First-principles data

With r2SCAN meta-GGA, we obtain for Ba<sub>2</sub>GePd (No. 38) a 4p-projected electron count per Ge site in the occupied bands of 3.9 and an occupied Ge 4p band center relative to the Fermi level of -1.63 eV.

With r2SCAN meta-GGA, we obtain for KEuSiS4 (P21/m) a 3p-projected electron count per K site in the occupied bands of 6.0, an occupied K 3p band center relative to the Fermi level of -12.97 eV, a 5d-projected electron count per Eu site in the occupied bands of 1.6, a 4f-projected electron count per Eu site in the occupied bands of 6.5, an occupied Eu 4f band center relative to the Fermi level of -0.85 eV and a 3p-projected electron count per Si site in the occupied bands of 2.2.

With r2SCAN+U, we obtain for BaF<sub>8</sub>Tl<sub>2</sub>W (No. 2) a 5d-projected electron count per W site in the occupied bands of 3.3, a centre of gravity of the occupied W 5d states with respect to the top of the valence band of -3.87 eV, a 2p-projected electron count per F site in the occupied bands of 5.6 and a centre of gravity of the occupied F 2p states with respect to the top of the valence band of -4.45 eV.

With r2SCAN meta-GGA, we obtain for W2Rh4Pt3 (C2/m) a 5d-projected electron count per W site in the occupied bands of 4.8, an occupied W 5d band center relative to the Fermi level of -3.55 eV, a 4d-projected electron count per Rh site in the occupied bands of 8.2, an occupied Rh 4d band center relative to the Fermi level of -2.96 eV, a 5d-projected electron count per Pt site in the occupied bands of 8.8 and an occupied Pt 5d band center relative to the Fermi level of -4.15 eV.

With r2SCAN meta-GGA, we obtain for MgRhZn<sub>4</sub> (No. 216) a 4d-projected electron count per Rh site in the occupied bands of 8.9, an occupied Rh 4d band center relative to the Fermi level of -1.73 eV, a 3d-projected electron count per Zn site in the occupied bands of 10 and an occupied Zn 3d band center relative to the Fermi level of -7.60 eV.

Calculations on AgGa<sub>8</sub>Pd<sub>2</sub> (No. 12) with r2SCAN meta-GGA yield a 4d-projected electron count per Pd site in the occupied bands of 9.2, an occupied Pd 4d band center relative to the Fermi level of -3.99 eV, a 4d-projected electron count per Ag site in the occupied bands of 9.7, an occupied Ag 4d band center relative to the Fermi level of -5.73 eV, a 4s-projected electron count per Ga site in the occupied bands of 1.1 and an occupied Ga 4s band center relative to the Fermi level of -6.29 eV.

Calculations on CoCr<sub>2</sub>O<sub>6</sub>Ti (No. 146) with r2SCAN+U yield a 3d-projected electron count per Co site in the occupied bands of 7.2, a centre of gravity of the occupied Co 3d states with respect to the top of the valence band of -2.65 eV, a 3d-projected electron count per Cr site in the occupied bands of 4.1, a centre of gravity of the occupied Cr 3d states with respect to the top of the valence band of -2.33 eV, a 3d-projected electron count per Ti site in the occupied bands of 1.9 and a centre of gravity of the occupied Ti 3d states with respect to the top of the valence band of -4.14 eV.

Calculations on IrLa<sub>4</sub>Pd (No. 11) with r2SCAN meta-GGA yield a 5d-projected electron count per La site in the occupied bands of 2.2, an occupied La 5d band center relative to the Fermi level of -1.73 eV, a 4f-projected electron count per La site in the occupied bands of 0.2, an occupied La 4f band center relative to the Fermi level of -1.88 eV, a 5d-projected electron count per Ir site in the occupied bands of 7.9 and an occupied Ir 5d band center relative to the Fermi level of -2.73 eV.

Calculations on Al<sub>3</sub>C<sub>3</sub>Cr<sub>2</sub>W<sub>4</sub> (No. 15) with r2SCAN meta-GGA yield a 2p-projected electron count per C site in the occupied bands of 3.2 and an occupied C 2p band center relative to the Fermi level of -5.82 eV.

Calculations on tetragonal spinel GeO<sub>4</sub>Zn<sub>2</sub> with r2SCAN meta-GGA yield a 3d-projected electron count per Zn site in the occupied bands of 9.9, a centre of gravity of the occupied Zn 3d states with respect to the top of the valence band of -4.34 eV, a 4s-projected electron count per Ge site in the occupied bands of 0.6, a centre of gravity of the occupied Ge 4s states with respect to the top of the valence band of -7.94 eV, a 4p-projected electron count per Ge site in the occupied bands of 0.9 and a centre of gravity of the occupied Ge 4p states with respect to the top of the valence band of -5.03 eV.

With r2SCAN+rVV10, we obtain for C<sub>14</sub>H<sub>10</sub>ClP (No. 4) a 2p-projected electron count per C site in the occupied bands of 3.1, a 1s-projected electron count per H site in the occupied bands of 0.7, a centre of gravity of the occupied H 1s states with respect to the top of the valence band of -5.50 eV, a 3p-projected electron count per P site in the occupied bands of 2.7, a 3p-projected electron count per Cl site in the occupied bands of 5.3 and a centre of gravity of the occupied Cl 3p states with respect to the top of the valence band of -3.05 eV.

With r2SCAN meta-GGA, we obtain for InNb<sub>3</sub>V<sub>8</sub> (No. 156) a 5p-projected electron count per In site in the occupied bands of 2.7 and an occupied In 5p band center relative to the Fermi level of -2.82 eV.